Computed values

rev-vdW-DF2 gives the conversion of Al(N(CH3)2)Cl2(ad) to Al(N(CH3)2)Cl(ad) + Cl(ad) on the mixed Al/Co termination of CoAl(110) a transition-state Al–Cl bond length for the bond being broken of 2.58 Å, a ν‡ (magnitude of the imaginary frequency, fixed slab) of 63 cm⁻¹, a net Bader charge on the adsorbate in the activated complex of -0.34 e and a ZPE correction to the forward barrier of -0.01 eV.
rev-vdW-DF2 predicts that the reaction AlCl2* → AlCl* + Cl* on Al/Ni-terminated NiAl(110) (remark: the saddle has no imaginary mode on a rigid slab) has a transition-state Al–Cl bond length for the bond being broken of 3.14 Å, a net Bader charge on the adsorbate in the activated complex of 0.04 e and a ZPE correction to the forward barrier of -0.01 eV.
rev-vdW-DF2 predicts that the loss of one Cl atom from adsorbed Al(CH3)BrCl to the Al/Sc-terminated Al3Sc(111) surface, leaving Al(CH3)Br* and Cl* has a transition-state Al–Cl bond length for the bond being broken of 2.85 Å, a ν‡ (magnitude of the imaginary frequency, fixed slab) of 29 cm⁻¹, a net Bader charge on the adsorbate in the activated complex of -1.06 e and a ZPE correction to the forward barrier of -0.01 eV.
rev-vdW-DF2 gives surface decomposition of AlH3Cl* to AlH3* + Cl* on the Al termination of θ-CuAl2(001) a transition-state Al–Cl bond length for the bond being broken of 4.17 Å, a ν‡ (magnitude of the imaginary frequency, fixed slab) of 58 cm⁻¹ and a ZPE correction to the forward barrier of -0.04 eV.
rev-vdW-DF2 predicts that the loss of one Cl atom from adsorbed AlCl3 to the Al/Ir-terminated IrAl(110) surface, leaving AlCl2* and Cl* (remark: the saddle is mainly another motion than the bond's breaking) has a transition-state Al–Cl bond length for the bond being broken of 3.45 Å, a ν‡ (magnitude of the imaginary frequency, fixed slab) of 14 cm⁻¹, a net Bader charge on the adsorbate in the activated complex of 0.00 e and a ZPE correction to the forward barrier of -0.01 eV.
rev-vdW-DF2 gives the reaction AlCl3* → AlCl2* + Cl* on Mo(111) (remark: it probably has a faster way to split) a transition-state Al–Cl bond length for the bond being broken of 2.57 Å, a ν‡ (magnitude of the imaginary frequency, fixed slab) of 39 cm⁻¹, a net Bader charge on the adsorbate in the activated complex of -0.71 e and a ZPE correction to the forward barrier of -0.01 eV.
rev-vdW-DF2 predicts that the loss of one Cl atom from adsorbed Al(CH3)2Cl to the Al/Rh-terminated RhAl(110) surface, leaving Al(CH3)2* and Cl* has a transition-state Al–Cl bond length for the bond being broken of 2.86 Å, a ν‡ (magnitude of the imaginary frequency, fixed slab) of 48 cm⁻¹, a net Bader charge on the adsorbate in the activated complex of 0.16 e and a ZPE correction to the forward barrier of -0.02 eV.
rev-vdW-DF2 predicts that Al–Cl scission in adsorbed Al(N(CH3)2)3Cl yielding surface-bound Al(N(CH3)2)3 and Cl fragments on Al-terminated γ-TiAl(110) has a transition-state Al–Cl bond length for the bond being broken of 2.95 Å, a ν‡ (magnitude of the imaginary frequency, fixed slab) of 78 cm⁻¹, a net Bader charge on the adsorbate in the activated complex of -1.28 e and a ZPE correction to the forward barrier of -0.06 eV.
rev-vdW-DF2 predicts that the reaction AlClF* → AlF* + Cl* on Al-terminated RuAl(100) has a transition-state Al–Cl bond length for the bond being broken of 3.77 Å, a ν‡ (magnitude of the imaginary frequency, fixed slab) of 58 cm⁻¹, a net Bader charge on the adsorbate in the activated complex of -1.30 e and a ZPE correction to the forward barrier of -0.02 eV.